{"formula": "boric oxide-II", "case": "evaluated at temperature T = 300 K", "xc": "r2SCAN", "cutoff frequency for 50% of the phonon heat transport in 100 nm grains [cm-1]": 245, "cutoff frequency for 90% of the phonon heat transport in 100 nm grains [cm-1]": 477}